Simulation summary

r2SCAN0 with 50% exact exchange predicts that rhombohedral LuInSe<sub>2</sub> [No. 166] (share: 50) has an electronic band gap from r²SCAN0 with an exact-exchange fraction of 50% of 2.72 eV.